Simulation summary

Task: estimate the HSE06 + spin-orbit coupling result for holes in rhombohedral BiAuSeS [R3m].
Answer: highest power factor normalised by the relaxation time at 300 K 35 ×10¹⁰ W/(m K² s), highest power factor normalised by the relaxation time at 600 K 78 ×10¹⁰ W/(m K² s) and highest power factor normalised by the relaxation time at 900 K 110 ×10¹⁰ W/(m K² s)

Task: estimate the HSE06 + spin-orbit coupling result for n-type carriers in alpha-Hg2MoO4.
Answer: highest power factor normalised by the relaxation time at 300 K 15 ×10¹⁰ W/(m K² s), highest power factor normalised by the relaxation time at 600 K 38 ×10¹⁰ W/(m K² s) and highest power factor normalised by the relaxation time at 900 K 59 ×10¹⁰ W/(m K² s)

Task: estimate the HSE06 + spin-orbit coupling result for n-type carriers in monoclinic ZrTe3 [P2_1/m].
Answer: highest power factor normalised by the relaxation time at 300 K 11 ×10¹⁰ W/(m K² s), highest power factor normalised by the relaxation time at 600 K 37 ×10¹⁰ W/(m K² s) and highest power factor normalised by the relaxation time at 900 K 61 ×10¹⁰ W/(m K² s)

Task: estimate the HSE06 + spin-orbit coupling result for n-type carriers in tetragonal CaAg2F8 [I422].
Answer: highest power factor normalised by the relaxation time at 300 K 17 ×10¹⁰ W/(m K² s), highest power factor normalised by the relaxation time at 600 K 26 ×10¹⁰ W/(m K² s) and highest power factor normalised by the relaxation time at 900 K 26 ×10¹⁰ W/(m K² s)